DFT results

With PBEsol ΔSCF on r2SCAN+rVV10 geometries, we obtain for a surface Zn atom (bonded to 4 O; 1.3 Å below the adsorbate-free surface's top heavy atom; one of 3 alike) beside intact adsorbed SiHCl3 on hydroxylated wurtzite ZnO(0001), with 5.6 bridging OH per nm² (coverage 0.92 per nm²) (remark: its lab check passed, but had no case like this; the slab has an unscreened polarization field; the slab's own field lowers the top's lines by roughly 0.2 eV against the substrate's; its calibration, in a metal, may not carry over; at best metastable, as a reacted form is lower; a bond of the surface opens) a core-level Zn 2p3/2 binding energy (from the vacuum level of the adsorbate-free surface, calibrated to one measured line) of 1024.63 eV.